Compound, System, Functional, Remark, ν̃_harm [cm-1]
uncovered (111) face of rhodium, "band of the antisymmetric deformation of CH3 bonded to C (mixed with the scissor of CH2 bonded to C and Rh; the lower in wavenumber of 2 such; one mode per cell) at the reacting site after the step ZnEt2 → ZnEt* + Et*, lateral cell size 1.0 nm²", rev-vdW-DF2, such values missed their lab check in r2SCAN+rVV10; the product may have lower forms, 1375
OH-terminated α-cristobalite SiO₂(101) with 4.9 single Si-OH groups per nm², "band of the torsion of OH bonded to Hf (one mode per cell) at the reacting site after the step O-Hf(OMe)3* + H2O → O-Hf(OH)(OMe)2* + MeOH (earlier: Hf(OMe)4 monomer binds at O-H and loses OMe as MeOH), lateral cell size 1.6 nm²", PBEsol, "such values missed their lab check in r2SCAN+rVV10; the product may have lower forms; less sure, as it couples to atoms that were held", 438